Calculated properties

With DFT-r2SCAN, we obtain for orthorhombic Hf3Ta3Sb2 (Pmm2) an average DOS within approximately ±0.4 eV of the Fermi level of 0.944 states/eV per atom.
With DFT-r2SCAN, we obtain for Ti3CN2 (P-3m1) an average DOS within approximately ±0.4 eV of the Fermi level of 0.364 states/eV per atom.
With DFT (LDA), we obtain for cubic Th3Na (Pm-3m) (remark: doubtful) an average DOS within approximately ±0.4 eV of the Fermi level of 1.482 states/eV per atom.
Calculations on monoclinic Al4ZrNa (Pm) with DFT-PBEsol yield an average DOS within approximately ±0.4 eV of the Fermi level of 0.480 states/eV per atom.
Calculations on Sb substituting for Nb in trigonal WNbS3Te (P3m1) (1 out of 4) with PBE+D3(BJ) (remark: doubtful) yield an average DOS within approximately ±0.4 eV of the Fermi level of 0.361 states/eV per atom.
Calculations on the neutral H interstitial in D022 Ni3V (calculated in a cell of 36 atoms) with DFT-PBE yield an average DOS within approximately ±0.4 eV of the Fermi level of 0.835 states/eV per atom.
With DFT-PBEsol, we obtain for neutral Cu on the Ag site in L12 AgCu3 (calculated in a cell of 32 atoms) an average DOS within approximately ±0.4 eV of the Fermi level of 0.315 states/eV per atom.
Calculations on a neutral missing Hf atom in rhombohedral ZrHfCN (R3m) (calculated in a cell of 28 atoms) with DFT-PBE yield an average DOS within approximately ±0.4 eV of the Fermi level of 0.173 states/eV per atom.
With DFT-PBEsol, we obtain for hexagonal dihafnium sulfide (P63/mmc) an average DOS within approximately ±0.4 eV of the Fermi level of 0.433 states/eV per atom.
With SCAN, we obtain for Ga substituting for Nb in a sheet of MoNbSe4 (dopant: Ga, 16.7%) (remark: doubtful) an average DOS within approximately ±0.4 eV of the Fermi level of 0.392 states/eV per atom.
With DFT-PBEsol, we obtain for a neutral Ge vacancy in GeSi7 (R3) (32-atom cell) an average DOS within approximately ±0.4 eV of the Fermi level of 0.185 states/eV per atom.
Calculations on Al substituting for Ti in a sheet of ordered Zr0.5Ti0.5Se2 (with 25% aluminum and +0.5% equibiaxial strain in the sheet plane) with DFT-PBEsol yield an average DOS within approximately ±0.4 eV of the Fermi level of 0.179 states/eV per atom.
Calculations on tetragonal NbHfSr2O6 (P4/mmm) with DFT-PBE yield an average DOS within approximately ±0.4 eV of the Fermi level of 0.249 states/eV per atom.
With DFT (LDA), we obtain for monoclinic Al8Nb2Ti (C2/m) an average DOS within approximately ±0.4 eV of the Fermi level of 0.471 states/eV per atom.
Calculations on monoclinic Ni6PdCoGe4Si4 (Cm) with DFT-PBE yield an average DOS within approximately ±0.4 eV of the Fermi level of 0.331 states/eV per atom and a ΔH_mix relative to PdNi3Ge2Si2 (Pm) and CoNi3Ge2Si2 (Pm) of 2.811 meV atom⁻¹.
Calculations on a neutral Ni vacancy (11-fold site) in Co3Ni3P4 (Pmm2) (30-atom cell) with DFT-PBE (remark: doubtful: the average over energy may be far from the value at the Fermi level itself, and can even change the other way) yield an average DOS within approximately ±0.4 eV of the Fermi level of 0.451 states/eV per atom.